Compound  Space group  Case  Method  Conduction band minimum below the vacuum level [eV]
monoclinic Ga₃P₂As(100) surface  C2/m  11.8 Å thick film  LDA  4.2
KNaCu2Te2  P-3m1  (11-20) surface, 11.0 Å film  HSE06  2.6
tetragonal ordered In₀.₈Ga₀.₂P(100) surface  I4̄  13.7 Å thick film  HSE06  3.2
tetragonal LiCdPSe₄(100) surface  I4̄  15.4 Å thick film  r2SCAN+D3(BJ)  3.9
tetragonal CaHfV₂O₈(100) surface  I4̄m2  7.0 Å thick film  r2SCAN  4.6
monoclinic BaMoO₄(001) surface  P2₁/m  7.5 Å thick film  PBEsol  1.7
trigonal HfTi₂SiC₄(112̄0) surface  P3m1  5.0 Å thick film  HSE06  3.0
orthorhombic Na₃H₂I(010) surface  Immm  9.4 Å thick film  HSE06  1.0
rhombohedral BeZn₄S₅(112̄0) surface  R3m  5.6 Å thick film  HSE06  3.2
triclinic CuC₃NH₄I  P1̄  two-dimensional structure, number of layers: 2  r2SCAN+D3(BJ)  3.4
GaNbO4  P2/c  (001) surface, 12.4 Å film  r2SCAN  4.0
rhombohedral ordered AlAs₀.₆Sb₀.₄(112̄0) surface  R3m  6.2 Å thick film  LDA  5.2
orthorhombic RbSb(001) surface  P2₁2₁2₁  19.1 Å thick film  r2SCAN+rVV10  1.3
CsBr2  I4/mmm  (100) surface, 12.2 Å film  MS2  3.4
orthorhombic ordered Mg₀.₅Zn₀.₅O(100) surface  Pmmn  7.5 Å thick film  LDA  4.0
tetragonal ordered ZnS₀.₂Se₀.₄Te₀.₄(100) surface  I4̄m2  8.2 Å thick film  HISS+SOC  3.2